Calculated properties

According to r2SCAN, monoclinic MgIrGa$_{4}$ (C2/m, no. 12) has a colour CIELAB (L*) of 81, a colour CIELAB (a*) of 1, a colour CIELAB (b*) of -2 and a colour CIELAB (C*) of 3. According to r2SCAN, tetragonal YTiRuSi$_{2}$ (I$\bar{4}$m2, no. 119) has a colour CIELAB (L*) of 77, a colour CIELAB (a*) of 0.00, a colour CIELAB (b*) of 4 and a colour CIELAB (C*) of 4.